DFT-r2SCAN run on one N atom replacing one O atom in a-InGaZnO4 cooled at a rate of 270 K ps⁻¹, at an O site originally bonded to Ga at 1.88 Å, In at 2.08 Å, Zn at 2.28 Å, In at 2.36 Å, Fermi level at the conduction band minimum, against ½N2 and ½O2 (remark: a learned potential made the glass; not checked against measurements, and a related check on crystals missed; one site in one model; includes a lasting rearrangement of the glass) finished: defect formation energy E^f[X^q] for q = +1 = 5.76 eV
CCSD(T)//ωB97X-D3(BJ) run on gas-phase conversion of Zn(CH3)2 to Zn(CH3)Cl via protonolysis by HCl with release of CH4 (remark: the same calculation in ωB97M-V missed its lab check on activation energies; its basis overbinds saddles with such heavy atoms, so the barrier is probably too low) finished: enthalpy of activation at 298 K (singlet pathway, from separated reactants) = 30.8 kJ mol⁻¹
r²SCAN+rVV10 run on Cu(111) with adsorbed SbBr3 and no other surface species or termination layer, coverage 1.14 per nm², intact (remark: at best metastable, as a reacted form is lower in r2SCAN+rVV10) finished: Bader net charge on the adsorbed molecule or its fragments = -0.36 e, ΔΦ = -1.19 eV
DFT-HSE06 run on m-ZrO2, N substitutional on O, in its lowest form at each charge (remark: not checked against measurements) finished: Ω_rel for q = +2 with EF at the valence-band maximum = 3.6 Å3, relaxation volume ΔV_rel of the +2 charge state, Fermi energy at the conduction band edge = 2.4 Å3
RPBE run on Σ9 (110) twist grain boundary in bcc Nb (remark: the same calculation in r2SCAN missed its lab check) finished: σGB (grain boundary energy) = 0.543 J m⁻²
DFT-HSE06 run on Si-I, substitutional Ge paired with Co in an interstitial position, charge +1, spin 1, about C2v symmetry, nucleus: Co with 9 Si at 2.42 to 2.75 Å and 1 Ge at 2.77 Å, part of the defect and with the most spin (remark: transition-metal guests' couplings missed their lab check; the orbital term is left out, and may be large) finished: ⁵⁹Co Fermi contact coupling constant = -123 MHz, b(⁵⁹Co) (defined by A∥ = a + 2b) = 0.80 MHz
HSE06 on r²SCAN geometries run on amorphous oxide with a metal composition of In:Ga:Zn = 1:3:2, In atom (neighbours O at 2.02, 2.05, 2.07 and 2.08 Å; H at 2.25 Å; nearest metal Zn at 2.88 Å; 2.25 Å from the defect) at interstitial H (charge 0; as H on metal; nearest metals In at 2.2 Å, Ga at 2.7 Å, Ga at 2.9 Å, Zn at 3.0 Å and Zn at 3.0 Å) (remark: a learned potential made the glass; this method's Ga and In couplings were 30 to 70% too small in two measured radicals; the isotropic part lacks core polarization; this form is never the stable one in HSE06) finished: ¹¹⁵In hyperfine tensor average (Axx + Ayy + Azz)/3 = -333 MHz, weakest principal hyperfine coupling to the indium-115 nucleus = -314 MHz, middle eigenvalue of the In-115 hyperfine matrix (ordered by magnitude) = -343 MHz, principal hyperfine parameter Aii of ¹¹⁵In (largest in magnitude) = -343 MHz
r²SCAN-D4/SMD//B3LYP-D4 with 12 explicit outer waters run on reaction of [TaO(OH)3(H2O)2] with C3H6O3 in water to give [Ta(C3H4O3)(OH)3(H2O)] and 2 H2O, ligand, in any protonation state: L-lactate (remark: not checked against measurements, and ωB97M-V/SMD's mean absolute error on binding constants is 1.8 log units) finished: log10 equilibrium constant (25 °C) = 8.5
HSE06 ΔSCF on r²SCAN+rVV10 geometries run on hydroxylated α-Al2O3(0001) slab carrying 15.3 bridging OH groups per square nanometer of surface, surface Al atom (bonded to 5 O; 1.4 Å below the adsorbate-free surface's top heavy atom) beside intact adsorbed AlMe, coverage 0.73 per nm² (remark: its lab check passed, but had no case like this; its calibration, in a metal, may not carry over; at best metastable, as a reacted form is lower; a bond of the surface opens) finished: Al 2p3/2 XPS peak position on a binding-energy scale zeroed at the adsorbate-free surface's vacuum level and calibrated with one measured line = 77.87 eV
transition-state theory on r²SCAN+rVV10 run on a-SiN:H ([H] = 20 at.%, cell composition Si44N62H26), reaction Si-H + HBr → Si-Br + H2 of one molecule with one Si-H bond, at one 1.48 Å bond picked as typical, with the attacked Si bonded to 2 H and 2 N, and the leaving H to 1 Si (remark: not checked against measurements; the glass is a bond-switching model; other bonds change too; no tunnelling or back reaction) finished: log₁₀(k0/s⁻¹) at 25 °C, with the zero-point term absorbed into the prefactor k0 = 13.1, log10 of the first-order rate constant in s⁻¹ at 400 °C for a molecule adjacent to the bond = 12.1, log₁₀ k_eff (effective rate per bond in s⁻¹, equilibrium with 1 bar gas, 400 °C) = -9.4, log₁₀(k0/s⁻¹) at 400 °C, with the zero-point term absorbed into the prefactor k0 = 13.1, log10 of the first-order rate constant in s⁻¹ at 900 °C for a molecule adjacent to the bond = 12.5, log₁₀ k_eff (effective rate per bond in s⁻¹, equilibrium with 1 bar gas, 900 °C) = -3.2
DFT-r2SCAN run on O-site N in amorphous In-Ga mixed oxide ([In]:[Ga] = 2:1), at an O site originally bonded to Ga at 1.87 Å, Ga at 1.92 Å, In at 2.24 Å (remark: a learned potential made the glass; not checked against measurements, and a related check on crystals missed; a single hole may be bound too weakly; one site in one model; may include the glass's own relaxation) finished: effective correlation energy U = -0.91 eV
DFT-PBEsol run on Ba3 Li4 Sb4 in Immm, r2SCAN structure, axes a < b < c (remark: without dispersion, so weakly bound layers or chains may lie too far apart; it has a gap, or nearly one, in some functional, so may be no metal) finished: ρ₀λ product along a (constant mean free path approximation) = 129 ×10⁻¹⁶ Ω m², ρ₀λ product along b (constant mean free path approximation) = 73.6 ×10⁻¹⁶ Ω m², ρ₀λ product along c (constant mean free path approximation) = 967 ×10⁻¹⁶ Ω m², ratio λ/⟨σ⟩ of mean free path to direction-averaged conductivity (constant λ) = 134 ×10⁻¹⁶ Ω m²
DFT-PBEsol run on Mo1 P1 Zr1 in P-62m, r2SCAN structure finished: vF (Fermi-surface average) = 2.96 ×10⁵ m/s
ωB97M-V//ωB97X-D3(BJ) run on gas-phase dissociative ionization e⁻ + Si(tBu)F2 → Si(tBu)F + F⁺ + 2 e⁻ (remark: not checked against measurements) finished: thermochemical reaction threshold ΔE(0 K) = 22.52 eV
rev-vdW-DF2 run on H2* on F-precovered Ir(111), 13.6 F nm⁻², 1.03 nm² cell finished: net adsorbate charge (Bader partitioning of the electron density) = 0.20 e, Δφ on adsorption = -0.20 eV, highest unscaled harmonic adsorbate frequency ω_max = 2603 cm⁻¹
r²SCAN+rVV10 run on unsupported 8-cation-layer (011) slab cleaved from ferroelectric o-Hf0.5Zr0.5O2 (Pca21), polar axis c, Hf and Zr in alternate planes, with 2 × (O replaced by 2 F) on each face per 37 Å² cell (remark: not checked against measurements) finished: bulk-normalized polar displacement at the slab center (component along the bulk polarization) = 65 %, magnitude of the lateral cation–anion polar displacement at the film's mid-thickness = 0.196 angstrom, cation off-centring towards the positive face, measured relative to the anions at the film centre = 0.069 angstrom